crystal & system & functional & remark & result \\
\hline
C dangling bond (backed by three Si, a C adatom over a second-layer C) near the interface of SiO2 on the polar faces of 4H-SiC & 0.4 Å into the amorphous SiO2 from interface 1, the Si face, (0001), of 4H-SiC against SiO2 & HSE06 & one site in one model; one charge is only metastable; this method missed its lab check & vertical level above valence band of 4H-SiC (charge -1 to 0) 2.44 eV; relaxation energy after the vertical transition (charge -1 to 0) 0.83 eV; mass-weighted displacement ΔQ between the charge states (0/-1) 1.5 amu^½ Å \\
an O vacancy near the interface of Al2O3 on 4H-SiC(0001) & 2.2 Å into the amorphous Al2O3 from interface 2, the C face, (000-1), of 4H-SiC against Al2O3, at a site bonded to 3 Al & HSE06 & one site in one model; a metastable level; includes a wider rearrangement of the stack; this method missed its lab check; includes rebonding & vertical level above valence band of 4H-SiC (charge +1 to 0) 3.08 eV; relaxation energy after the vertical transition (charge +1 to 0) 1.35 eV; vertical level above valence band of 4H-SiC (charge 0 to +1) 0.56 eV; relaxation energy after the vertical transition (charge 0 to +1) 1.17 eV; mass-weighted displacement ΔQ between the charge states (+1/0) 9.5 amu^½ Å \\